Calculated properties

Sr4Sc4In3Ga (space group I4mm) by PET-MAD-S 1.6 (machine-learned potential) => bulk modulus 37 GPa
YP5 (yttrium pentaphosphide) (space group P21/m), +1.6% [010] uniaxial strain by MACE-MPA-0 (machine-learned potential) => lowest optical phonon at the zone centre (negative if imaginary) 88.71 cm⁻¹
RbKLi2Se2 (space group P4mm) by MACE-MPA-0 (machine-learned potential) => elastic constant C44 11.73 GPa, Poisson's ratio (Hill average) 0.229, longitudinal speed of sound in a polycrystal 3.590 km/s, transverse speed of sound in a polycrystal 2.127 km/s, elastic Debye temperature 236.8 K
PoO2 (polonium dioxide) (space group Fm-3m), ε_biax = +3% in the (001) plane by LDA+SOC => lowest optical phonon at the zone centre (negative if imaginary) 45.90 cm⁻¹